formula	symmetry	case	method	remark	result
triclinic MgBeGe2As3P	No. 1	-	DFT-PBEsol	doubtful	mean electronic dielectric constant ε∞ 12.74; directionally averaged long-wavelength refractive index 3.570
tetragonal Sr5SSe4	No. 139	P = 1 GPa	r²SCAN+D4	-	mean electronic dielectric constant ε∞ 4.648; directionally averaged long-wavelength refractive index 2.156; ne − no -0.002
trigonal BaCd2O3	No. 164	-	HLE16	-	mean electronic dielectric constant ε∞ 4.372; directionally averaged long-wavelength refractive index 2.091
orthorhombic magnesium metastannate (MgSnO3)	No. 74	-	DFT-r2SCAN	-	mean electronic dielectric constant ε∞ 3.771; directionally averaged long-wavelength refractive index 1.942
monoclinic MgAl2SeS3	No. 8	-	r²SCAN+D3(BJ)-ATM	-	mean electronic dielectric constant ε∞ 4.415; directionally averaged long-wavelength refractive index 2.101
monoclinic AlGaO2	No. 9	-	DFT-PBEsol	-	mean electronic dielectric constant ε∞ 4.183; directionally averaged long-wavelength refractive index 2.045
rhombohedral ScZn3InO6	No. 160	-	DFT-PBEsol	doubtful	mean electronic dielectric constant ε∞ 4.953; directionally averaged long-wavelength refractive index 2.225
orthorhombic Na2AlI3	No. 71	-	DFT-PBEsol	doubtful: it relaxed to a cell whose proportions differ from the given one's by over 8%	mean electronic dielectric constant ε∞ 5.710; directionally averaged long-wavelength refractive index 2.390
rhombohedral MgLu2SiO6	No. 148	-	AM05	-	mean electronic dielectric constant ε∞ 4.163; directionally averaged long-wavelength refractive index 2.040; ne − no -0.034
tetragonal Ba2ScNaO4	No. 123	-	DFT-PBEsol	doubtful	mean electronic dielectric constant ε∞ 4.847; directionally averaged long-wavelength refractive index 2.201
monoclinic Ba4SbAs3O14	No. 12	-	r²SCAN+D3(BJ)	-	mean electronic dielectric constant ε∞ 4.393; directionally averaged long-wavelength refractive index 2.096
K2CdThTe2S2	P2/m	-	DFT-PBEsol	-	mean electronic dielectric constant ε∞ 6.018; directionally averaged long-wavelength refractive index 2.453
tetragonal LaCu2BiO2Se2	No. 99	-	r²SCAN+D3(BJ)	doubtful	mean electronic dielectric constant ε∞ 9.946; directionally averaged long-wavelength refractive index 3.154
NaLiSrSiO4	I-4	-	DFT-PBEsol	-	mean electronic dielectric constant ε∞ 3.028; directionally averaged long-wavelength refractive index 1.740; ne − no 0.029
monoclinic KNaGe2H6	No. 6	-	DFT-PBEsol	-	mean electronic dielectric constant ε∞ 4.585; directionally averaged long-wavelength refractive index 2.141
trigonal Cd2Pb2SSe3	No. 156	-	DFT-PBEsol	-	mean electronic dielectric constant ε∞ 8.124; directionally averaged long-wavelength refractive index 2.850
SrCaMgAs2	Cmc21	-	DFT-r2SCAN	-	mean electronic dielectric constant ε∞ 7.687; directionally averaged long-wavelength refractive index 2.772
orthorhombic AgCd2InSe2S2	No. 42	in the unit cell of NaCd2InSe2S2	DFT-r2SCAN	doubtful	mean electronic dielectric constant ε∞ 6.643; directionally averaged long-wavelength refractive index 2.577
tetragonal Rb2TaSCl5	No. 107	-	DFT-PBEsol	-	mean electronic dielectric constant ε∞ 3.405; directionally averaged long-wavelength refractive index 1.845; ne − no 0.067
tetragonal HfZr2SiO8	No. 121	-	r²SCAN+D3(BJ)-ATM	-	mean electronic dielectric constant ε∞ 4.526; directionally averaged long-wavelength refractive index 2.127; ne − no -0.076
monoclinic Na3Li5S4	No. 6	-	DFT-PBEsol	-	mean electronic dielectric constant ε∞ 4.020; directionally averaged long-wavelength refractive index 2.005
orthorhombic Lu3InGaN5	No. 44	-	DFT-PBEsol	doubtful	mean electronic dielectric constant ε∞ 9.556; directionally averaged long-wavelength refractive index 3.091
rhombohedral CsRhS2	No. 166	-	DFT-PBEsol	doubtful	mean electronic dielectric constant ε∞ 11.15; lattice thermal conductivity (κxx + κyy + κzz)/3 at 300 K 7.115 W m⁻¹ K⁻¹; lattice thermal conductivity perpendicular to the c axis at 300 K 9.461 W m⁻¹ K⁻¹; c-axis component of the lattice thermal conductivity tensor at 300 K 2.422 W m⁻¹ K⁻¹; average lattice thermal conductivity of the isotopically pure crystal at 300 K 7.156 W m⁻¹ K⁻¹; directionally averaged long-wavelength refractive index 3.340
rhombohedral K2NaAg3Sb2	No. 166	-	DFT-PBEsol	doubtful	mean electronic dielectric constant ε∞ 10.98; directionally averaged long-wavelength refractive index 3.314
orthorhombic Mg2Zn2STe3	No. 25	+1% [100] uniaxial strain	DFT-PBEsol	doubtful	mean electronic dielectric constant ε∞ 6.872; directionally averaged long-wavelength refractive index 2.621
tetragonal AuAlI4	No. 82	-	LDA+U	-	mean electronic dielectric constant ε∞ 4.711; directionally averaged long-wavelength refractive index 2.171; ne − no 0.074
monoclinic Ag2Al2Se3Te	No. 5	-	DFT-PBEsol	doubtful	mean electronic dielectric constant ε∞ 7.886; directionally averaged long-wavelength refractive index 2.808
monoclinic SrGeAs2O8	No. 12	-	DFT-PBEsol	-	mean electronic dielectric constant ε∞ 3.398; directionally averaged long-wavelength refractive index 1.843
K2NaIrH6	Fm-3m	-	DFT-r2SCAN	-	mean electronic dielectric constant ε∞ 3.220; directionally averaged long-wavelength refractive index 1.794; ne − no 0.000
BaSr3SbBr5	Imm2	-1.6% biaxial strain in the (010) plane	r²SCAN+D4	-	mean electronic dielectric constant ε∞ 3.915; directionally averaged long-wavelength refractive index 1.979
triclinic Mg2Cd2SeS3	No. 1	-	DFT-PBEsol	-	mean electronic dielectric constant ε∞ 5.707; directionally averaged long-wavelength refractive index 2.389
triclinic MgIn2SeS3	No. 1	-	DFT-PBEsol	-	mean electronic dielectric constant ε∞ 5.923; directionally averaged long-wavelength refractive index 2.434